{"compound": "Si2GeP4", "space_group": "#11", "method": "DFT (PBE)", "remark": "doubtful: the cell and its end members may not have kept one structure", "energy of mixing ΔE_mix (reference states: Si3P4 and Ge3P4, both in space group P63/m) [meV/atom]": 5.441}